DFT results

Within r2SCAN, delafossite CuInO2 (sheared by +2.25% between the [0001] and [11-20] axes) is found to have a conduction-band effective mass of 0.51 m0.